At the DFT (r2SCAN) level, a complex of interstitial H and an O self-interstitial in o-HfO2 (No. 29) (most stable geometry for each charge state) (remark: not checked against measurements) shows a lowest principal value of the elastic dipole tensor for q = -1, E_F = E_VBM (positive = expansive) of 7.6 eV, an intermediate principal value of the elastic dipole tensor (positive = expansive) for charge state -1, Fermi level at the VBM of 13.2 eV and a largest principal elastic dipole component, q = -1, Fermi level referenced to and set at the VBM (positive sign for lattice dilation) of 19.8 eV.

According to DFT (r2SCAN), a complex of Ge incorporated on the Si sublattice and a Si-site vacancy in 4H-SiC (No. 186) (in the most stable geometry along its diffusion pathway) (remark: a rival form or path lies close; the pair may not be bound; the supercell may bias an open shell's anisotropy; not checked against measurements) has a lowest principal value of the elastic dipole tensor for q = -2, E_F = E_VBM (positive = expansive) of 4.4 eV, an intermediate principal value of the elastic dipole tensor (positive = expansive) for charge state -2, Fermi level at the VBM of 5.2 eV and a largest principal elastic dipole component, q = -2, Fermi level referenced to and set at the VBM (positive sign for lattice dilation) of 17.6 eV.